DFT results

According to SCAN, the point defect Ga_Ge in ZrRh₃Ge₂ in #194 (site fraction 1/12) has an average DOS within approximately ±0.4 eV of the Fermi level of 0.306 states/eV per atom.